{"formula": "CuAuF5", "sg": "C2/c, no. 15", "case": "neutral vacant Cu site, simulation box of 28 atoms", "xc": "hybrid DFT (HSE06)", "computed E_gap (HOMO-LUMO) [eV]": 1.470, "net spin magnetic moment per cell [μB]": 1, "largest local spin magnetic moment μ_spin [μB]": 0.841}
{"formula": "Ge2Si", "sg": "Cm, no. 8", "case": "neutral vacant Ge site (site 4 of 8), simulation box of 72 atoms", "xc": "r2SCAN+rVV10", "computed E_gap (HOMO-LUMO) [eV]": 0.000}
{"formula": "SrAu2SiSe4", "sg": "I222, no. 23", "case": "substitutional Sb impurity at the Se site, 25% Sb-doped", "xc": "hybrid DFT (HSE06)", "computed E_gap (HOMO-LUMO) [eV]": 0.000}
{"formula": "MgAl2O4 spinel", "case": "substitutional Mo impurity at the Al site, substituted fraction x = 1/16", "xc": "DFT-PBEsol", "computed E_gap (HOMO-LUMO) [eV]": 1.611}
{"formula": "ZrSn4S4Se6", "sg": "P3m1, no. 156", "case": "substitutional Sb impurity at the Se site (site 4 of 6), substituted fraction x = 1/18", "xc": "DD-RSH-CAM", "remark": "doubtful", "computed E_gap (HOMO-LUMO) [eV]": 0.000, "net spin magnetic moment per cell [μB]": 0.000, "largest local spin magnetic moment μ_spin [μB]": 0.000}
{"formula": "InGa6As4Sb3", "sg": "P1, no. 1", "case": "neutral antisite Sb on the Ga sublattice (site 2 of 6), simulation box of 28 atoms", "xc": "DFT (LDA)", "computed E_gap (HOMO-LUMO) [eV]": 0.000}
{"formula": "Chevrel-phase Mo3Se4", "case": "substitutional Ag impurity at the Mo site, substituted fraction x = 1/12", "xc": "hybrid DFT (HSE06)", "computed E_gap (HOMO-LUMO) [eV]": 0.000}
{"formula": "stannite-type Cu2HgSnTe4", "case": "substitutional Zn impurity at the Hg site, substituted fraction x = 1/4", "xc": "GAM", "computed E_gap (HOMO-LUMO) [eV]": 0.000}
{"formula": "21R-SiC", "case": "substitutional Se impurity at the Si site (site 1 of 7), 14.3% Se-doped", "xc": "optB88-vdW", "remark": "doubtful: the moment doesn't fit the electron count, so bands are partly filled on this k-mesh", "computed E_gap (HOMO-LUMO) [eV]": 0.000}
{"formula": "cinnabar HgTe", "case": "substitutional Al impurity at the Hg site, substituted fraction x = 1/12", "xc": "hybrid DFT (HSE06)", "computed E_gap (HOMO-LUMO) [eV]": 0.000}
{"formula": "Sn2PtS2Se4", "sg": "P3m1, no. 156", "case": "neutral vacant Se site (site 2 of 4), simulation box of 36 atoms", "xc": "optB88-vdW", "computed E_gap (HOMO-LUMO) [eV]": 0.032}
{"formula": "In8P2SnAs5", "sg": "P2", "case": "close pair", "xc": "DFT-PBEsol", "computed E_gap (HOMO-LUMO) [eV]": 0.000}
{"formula": "SrCaAgBi", "sg": "F-43m, no. 216", "case": "neutral antisite Bi on the Sr sublattice, simulation box of 32 atoms", "xc": "hybrid DFT (HSE06)", "remark": "doubtful: the k-mesh, or the interpolation on it, may be too coarse", "computed E_gap (HOMO-LUMO) [eV]": 0.092, "net spin magnetic moment per cell [μB]": 3, "largest local spin magnetic moment μ_spin [μB]": 0.150}
{"formula": "In8Te3Se4S", "sg": "P3m1", "case": "neutral In vacancy (site 4 of 8), 48-atom cell", "xc": "HSE06+D3(BJ)", "computed E_gap (HOMO-LUMO) [eV]": 0.000, "largest local spin magnetic moment μ_spin [μB]": 0.114}
{"formula": "Ga3AlAs4", "sg": "P-4m2", "case": "Si substituting for Ga (site 1 of 2), 16.7% Si", "xc": "hybrid DFT (HSE06)", "remark": "doubtful: the k-mesh, or the interpolation on it, may be too coarse", "computed E_gap (HOMO-LUMO) [eV]": 0.000}
{"formula": "cubic TiS2", "case": "substitutional Ir impurity at the Ti site, substituted fraction x = 1/16", "xc": "DFT-PBEsol", "computed E_gap (HOMO-LUMO) [eV]": 0.000}
{"formula": "CuBiIn4Se8", "sg": "R3m, no. 160", "xc": "DFT (r2SCAN)", "computed E_gap (HOMO-LUMO) [eV]": 0.066}
{"formula": "InCu7O4", "sg": "C2/m", "case": "N substituting for O (3-fold site), 12.5% N", "xc": "DFT (r2SCAN)", "computed E_gap (HOMO-LUMO) [eV]": 0.000}
{"formula": "In6AsSb5", "sg": "P1, no. 1", "case": "substitutional Pb impurity at the In site (site 3 of 6), substituted fraction x = 1/18", "xc": "hybrid DFT (HSE06)", "computed E_gap (HOMO-LUMO) [eV]": 0.000}
{"formula": "HfPt3S2Se6", "sg": "Cm, no. 8", "xc": "optPBE-vdW", "computed E_gap (HOMO-LUMO) [eV]": 0.161}
{"formula": "CdHg5Se2Te4", "sg": "Cm", "xc": "hybrid DFT (HSE06)", "computed E_gap (HOMO-LUMO) [eV]": 0.000}
{"formula": "In5GaAl2As8", "sg": "Pm, no. 6", "case": "neutral vacant In site (site 3 of 5), simulation box of 32 atoms", "xc": "HISS", "remark": "doubtful: the moment doesn't fit the electron count, so bands are partly filled on this k-mesh", "computed E_gap (HOMO-LUMO) [eV]": 0.000, "net spin magnetic moment per cell [μB]": 2.004, "largest local spin magnetic moment μ_spin [μB]": 0.436}
{"formula": "W2Se3Te", "sg": "Pmm2, no. 25", "case": "neutral vacant W site (site 4 of 4), simulation box of 24 atoms", "xc": "hybrid DFT (HSE06)", "computed E_gap (HOMO-LUMO) [eV]": 0.000}
{"formula": "M-fergusonite LuNbO4", "case": "substitutional Pt impurity at the Lu site, substituted fraction x = 1/4", "xc": "mBEEF", "computed E_gap (HOMO-LUMO) [eV]": 0.855}
{"formula": "Mo2SSe2Te", "sg": "P-6m2, no. 187", "case": "substitutional P impurity at the S site, 12.5% P-doped", "xc": "HSE06+D3(BJ)", "computed E_gap (HOMO-LUMO) [eV]": 0.000}
{"formula": "Cd5Zn3S7Se", "sg": "P3m1, no. 156", "case": "substitutional Cl impurity at the S site (site 5 of 7), substituted fraction x = 1/21", "xc": "hybrid DFT (HSE06)", "computed E_gap (HOMO-LUMO) [eV]": 0.000}
{"formula": "BaTi2Nb2O6", "sg": "P4/mmm, no. 123", "xc": "hybrid DFT (HSE06)", "computed E_gap (HOMO-LUMO) [eV]": 0.000}
{"formula": "In3AlNP3", "sg": "R3m, no. 160", "xc": "r2SCAN+D3(BJ)-ATM", "computed E_gap (HOMO-LUMO) [eV]": 0.000}
{"formula": "GaAl5Sb6", "sg": "R3, no. 146", "case": "neutral vacant Al site (site 1 of 3), simulation box of 48 atoms", "xc": "hybrid DFT (HSE06)", "computed E_gap (HOMO-LUMO) [eV]": 0.000}
{"formula": "Cu2ZnIn2S5", "sg": "P1, no. 1", "xc": "DFT (LDA)", "computed E_gap (HOMO-LUMO) [eV]": 0.000}
{"formula": "CsRbCd2P2", "sg": "P-3m1, no. 164", "case": "substitutional Ge impurity at the P site, substituted fraction x = 1/8", "xc": "PBEsol+D3(BJ)", "computed E_gap (HOMO-LUMO) [eV]": 0.000}
{"formula": "In5GaP3Sb3", "sg": "P3m1, no. 156", "xc": "DFT (r2SCAN)", "computed E_gap (HOMO-LUMO) [eV]": 0.000}